{"compound": "amorphous indium gallium oxide with an atomic In:Ga ratio of 1:2", "system": "Ga atom (with a share of the trapped electrons; neighbours O at 1.78, 1.93 and 1.94 Å; nearest metal Ga at 2.39 Å; 2.5 Å from the defect) at an O vacancy holding one H (charge -1; as H on metal; the missing O was bonded to 3 Ga; nearest metals Ga at 1.9 Å, Ga at 2.2 Å, Ga at 2.5 Å, Ga at 2.5 Å and Ga at 2.9 Å)", "method": "LAK ΔSCF on r2SCAN geometries", "remark": "not checked against measurements; a learned potential made the glass; metals trap two of the electrons, and in HSE06 such forms are almost never as stable as charge +1; includes a lasting rearrangement of the glass; without the cell's charged background, about 0.2 eV higher per unit of positive charge", "core-level Ga 2p binding-energy shift (relative to its element's mean in the defect-free film) [eV]": -0.87}